[r²SCAN] Cu₂ZrSc₃ (space group P4mm): R at λ = 450 nm = 49 %, R at λ = 550 nm = 57 %, R at λ = 633 nm = 57 %, R at λ = 650 nm = 57 %
[r²SCAN] SrFeSn3 (space group I4mm): R at λ = 450 nm = 55 %, R at λ = 550 nm = 57 %, R at λ = 633 nm = 56 %, R at λ = 650 nm = 55 %
[r²SCAN] Al₆Ga₂Pt (space group Immm): R at λ = 450 nm = 70 %, R at λ = 550 nm = 58 %, R at λ = 633 nm = 51 %, R at λ = 650 nm = 50 %
[r²SCAN] RhHf₆Se₂ (space group P6̄2m): R at λ = 450 nm = 53 %, R at λ = 550 nm = 55 %, R at λ = 633 nm = 61 %, R at λ = 650 nm = 62 %